{"compound": "RbGe3P3", "space_group": "Pmc21, no. 26", "method": "DFT-HSE06", "calculated E_g [eV]": 1.77}
{"compound": "Na3SiTe3", "space_group": "P21/c, no. 14", "method": "r²SCAN+rVV10", "calculated E_g [eV]": 2.32}
{"compound": "LaAg4ZnAl2", "space_group": "R-3m", "method": "DFT-r2SCAN", "calculated E_g [eV]": 0.00}
{"compound": "CsAg3ZrSe4", "space_group": "P-43m, no. 215", "method": "DFT-HSE06", "calculated E_g [eV]": 2.09}